DFT results

Crystal & Space group & System & Method & Remark & Result \\
\hline
diamond-cubic germanium & Fd$\bar{3}$m, #227 & $\mathrm{Al_{Ge}}$, -1 charge state, 1 × 10²⁰ defects per cm³, excluding phonon scattering by free carriers & r2SCAN + T-matrix and Boltzmann transport & this method missed its lab check on dopants that give free carriers & LTC at 300 K with a 20 nm boundary MFP 7.90 W/m·K; LTC at 300 K with a 100 nm boundary MFP 16.9 W/m·K; LTC at 300 K with a 1000 nm boundary MFP 30.5 W/m·K \\
Al(C$_2$H$_5$)$_3$ on Al/Ni-terminated NiAl(110) with 6.4 preadsorbed CO per nm² & - & in-plane cell area 0.94 nm² & rev-vdW-DF2 & - & longest aluminum-carbon bond length in the adsorbate 2.02 Å; maximum C-C bond length within the adsorbate 1.54 Å \\
O vacancy near an interface of the Hf$_{0.5}$Zr$_{0.5}$O$_2$/SiO$_2$/Si(001) stack & - & 2.8 Å into the amorphous Hf0.5Zr0.5O2 from interface 3, the second interface of SiO2 with Hf0.5Zr0.5O2, at a site bonded to 1 Hf + 3 Zr & DFT (r2SCAN) & one site in one model; a metastable level in HSE06; the same calculation in HSE06 missed its lab check & (+1/0) charge transition level above the Si VBM 0.09 eV \\
anatase-type TiO$_2$ with Te occupying 3 of the Ti sites in 8 formula units & - & one SQS supercell relaxed to zero stress, P1 symmetry & DD-PBE0 on r2SCAN+rVV10 geometries & not checked against measurements; the anatase cell is partly reconstructed & calculated bandgap energy 3.93 eV \\
bare amorphous HfO2 & - & etch step *HfCl + *O + HCl(g) → *HfCl-Cl + *O-H (HCl splitting its H-Cl bond; once the site has reacted with 1 HCl), 1.19 nm² cell & HSE06-D3(BJ)//r2SCAN+rVV10 & not checked against measurements; one patch of a glass that a learned potential made & binding energy of the reactant on the surface before reaction (negative if bound) -0.63 eV \\
Ru_2 cluster on OH/H-terminated Si(100)-(2×1) (one OH and one H per dimer, all OH on the same side of the dimer row) & - & most stable isomer identified, with any surface reaction & r2SCAN+rVV10 & an atom lies within the surface; it reacts with the surface, and a lower structure may well be missing & minimum Ru-Ru interatomic distance in the cluster 3.12 Å; shortest distance to a surface Si atom 2.25 Å; overall charge state of the cluster from Bader charge analysis -2.02 e; total Hirshfeld spin moment of the cluster 0.0 μ_B; metal–support adhesion energy of the whole cluster, with the free cluster held in its adsorbed shape (positive if bound) 9.14 eV \\
HfO$_2$ in the tetragonal P42/nmc structure with Gd replacing 6.25% of the cations, charge-balanced by vacancies on 1.56% of the O sites & - & on a (111) polar-phase template at +3% epitaxial strain, in its own energetically favored orientation, one Hf$_{30}$Gd$_2$O$_{63}$ quasirandom configuration & r2SCAN+rVV10 & the tetragonal cell is distorted, and is tetragonal only on average & average Bader charge of Gd 2.22 e; average Bader charge of Hf 2.73 e; average Bader charge of O -1.37 e \\
InGaZnO$_4$ (amorphous, quench rate = 270 K/ps) & - & O atom (bonded to 1 In, 1 Ga and 1 Zn; 2.79 Å from the defect) at interstitial H (charge +1; as a hydroxyl; nearest metals Zn at 2.4 Å, In at 2.6 Å, Ga at 2.6 Å, In at 2.8 Å and In at 2.9 Å) & HSE06 on r2SCAN geometries & such values missed their lab check; a learned potential made the glass & ¹⁷O quadrupolar coupling constant C_Q 5.54 MHz \\